Simulation summary

Crystal, Space group, Theory, Formation energy [eV per atom]
Mn6N, #162, PBEsol, -0.2
Pb6Au3Gd, #63, PBE+U, 0.0